Calculated properties

amorphous InGaZnO4 of low density (5.53 g/cm³), O atom (bonded to 2 In and 1 Ga at 1.89 to 2.20 Å), defect-free, quenched sample 1
functional: HSE06 on r2SCAN geometries
remark: such values missed their lab check; a learned potential made the glass
¹⁷O quadrupole coupling constant (C_Q): 5.33 MHz